compound	symmetry	theory	compression modulus [GPa]
Na2MgSnSe4 (sodium magnesium tin selenide)	I-42m, No. 121	r2SCAN+rVV10	30
intermetallic Fe5Pt2	I4/mmm, No. 139	r2SCAN	191
Ta6NbVP8 (tantalum niobium vanadium phosphide)	Cmm2, No. 35	r2SCAN	207
HgMoO4 (mercuric molybdate)	I41/a, No. 88	r2SCAN+U	100
GdSnI8O23F	P1, No. 1	r2SCAN	31
NaAlSi2N4	Pc	r2SCAN	195
intermetallic Nb6PtCd	Pm-3, No. 200	r2SCAN	188
RbHf5N6 (rubidium hafnium nitride)	P-6m2, No. 187	r2SCAN	189